Computed values

r²SCAN molecular dynamics run on initially bare Mo(110), then modified (added S: 3.6 per nm²), recoil ejection of S from the surface, kick along the outward normal to the S atom, which has 4 S-Mo bonds to the surface and is outermost, 0.84 nm² cell at 0 K, one trajectory after a recoil of 7.057 eV finished: net upward shift of the sulfur atom 8.44 fs into the trajectory = 0.53 Å, net upward shift of the sulfur atom 18.48 fs into the trajectory = 1.06 Å, net upward shift of the sulfur atom 31.91 fs into the trajectory = 1.58 Å, net upward shift of the sulfur atom 47.54 fs into the trajectory = 2.02 Å, net upward shift of the sulfur atom 71.92 fs into the trajectory = 2.53 Å, net upward shift of the sulfur atom 101.64 fs into the trajectory = 3.00 Å
r²SCAN molecular dynamics run on reconstructed bare m-HfO2 (001) doped with S on O sites (2.8 nm⁻²), recoil ejection of S from the surface, outermost S atom with 2 S-Hf bonds to the surface, 8.662 eV recoil along the outward surface normal, 1.06 nm² cell, 0 K, single trajectory finished: net upward shift of the sulfur atom 92.17 fs into the trajectory = 3.52 Å